DFT results

compound, case, method, remark, isotropic hyperfine coupling A_iso of the ⁷³Ge nucleus [MHz], anisotropic ⁷³Ge hyperfine coupling constant b (A∥ = a + 2b) [MHz]
Ge, "defect pair of Ga on a lattice site and S on a lattice site, at the measured lattice, charge 0, spin 1/2, about C3v symmetry, nucleus: Ge with 4 Ge at 2.45 to 2.46 Å, 2.45 Å from the atom with the most spin, mean of 6 alike", PBEsol on HSE06 geometries, the cell is far too small for this state; sensitive to the k-mesh; the isotropic part lacks core polarization, -7.96, -0.30